Calculated properties

- monoclinic HfO$_{2}$ in P2$_{1}$/c, In$_{Hf}$–H$_{i}$ complex, charge +1, spin 1/2, about C1 symmetry, nucleus: H with 1 O at 0.97 Å and 1 Hf at 2.40 Å, part of the defect, 2.88 Å from the atom with the most spin: PBEsol on HSE06 geometries ¹H isotropic hyperfine coupling constant -0.46 MHz, axial component b of the ¹H hyperfine tensor (with A∥ = a + 2b) 1.77 MHz, spin-up minus spin-down electron count in the atom's Voronoi cell 0.000 electrons